DFT results

| Formula | Symmetry | Functional | Result |
|---|---|---|---|
| Pr2TcO5 | I4/m | r²SCAN | volumetric mass density 6.54 g/cc; energy above the convex hull of competing phases 3 meV per atom |
| Y16Pt7Ge8 | Pm | PBEsol | volumetric mass density 7.91 g/cc; energy above the convex hull of competing phases 36 meV per atom; Fermi-level density of states 0.51 per eV per atom |
| Cs7SbTe2 | P21/m | r²SCAN+rVV10 | volumetric mass density 4.05 g/cc; energy above the convex hull of competing phases 16 meV per atom; atomisation energy per atom 2.29 eV per atom |
| CsTi24O6N21 | P-31m | r²SCAN | volumetric mass density 4.93 g/cc; energy above the convex hull of competing phases 5 meV per atom; atomisation energy per atom 6.60 eV per atom; Fermi-level density of states 0.36 per eV per atom |
| Ce2ZrO6 | Ccce | r²SCAN | volumetric mass density 6.72 g/cc; energy above the convex hull of competing phases 35 meV per atom; atomisation energy per atom 7.10 eV per atom |
| Ta4VW2Sn2 | I4/mmm | r²SCAN | volumetric mass density 14.12 g/cc; energy above the convex hull of competing phases 220 meV per atom; atomisation energy per atom 6.44 eV per atom; Fermi-level density of states 0.69 per eV per atom |
| Nd2ThAs3 | Immm | r²SCAN+rVV10 | volumetric mass density 7.63 g/cc; energy above the convex hull of competing phases -2 meV per atom; Fermi-level density of states 0.29 per eV per atom |
| Sr5Sn3 | I4/mcm | r²SCAN | volumetric mass density 4.33 g/cc; energy above the convex hull of competing phases 4 meV per atom; atomisation energy per atom 3.10 eV per atom; Fermi-level density of states 0.17 per eV per atom |
| Hf3Si3SbAs2 | C2/m | r²SCAN | volumetric mass density 8.92 g/cc; energy above the convex hull of competing phases 48 meV per atom; atomisation energy per atom 5.25 eV per atom; Fermi-level density of states 0.27 per eV per atom |
| Cu9O10 | P-1 | r²SCAN+U+rVV10 | volumetric mass density 6.06 g/cc; energy above the convex hull of competing phases 59 meV per atom; Fermi-level density of states 0.12 per eV per atom |
| Ti2GaGe3 | Pmma | r²SCAN | volumetric mass density 6.68 g/cc; energy above the convex hull of competing phases 4 meV per atom; atomisation energy per atom 4.42 eV per atom; Fermi-level density of states 0.30 per eV per atom |
| PtTiS4 | P-3m1 | r²SCAN+rVV10 | volumetric mass density 5.32 g/cc; energy above the convex hull of competing phases 8 meV per atom; atomisation energy per atom 4.84 eV per atom |
| ZnSeO4 | Pnma | r²SCAN+rVV10 | volumetric mass density 4.72 g/cc; energy above the convex hull of competing phases -42 meV per atom; atomisation energy per atom 3.71 eV per atom |
| Hf3GeSe7 | P-3 | r²SCAN | volumetric mass density 6.78 g/cc; energy above the convex hull of competing phases 44 meV per atom; atomisation energy per atom 4.97 eV per atom |
| AgAuV2Mo2O12 | P2/c | r²SCAN+U | volumetric mass density 5.58 g/cc; energy above the convex hull of competing phases 56 meV per atom |
| IrZn | P-6m2 | r²SCAN | volumetric mass density 15.46 g/cc; energy above the convex hull of competing phases 20 meV per atom; atomisation energy per atom 4.52 eV per atom; Fermi-level density of states 0.37 per eV per atom |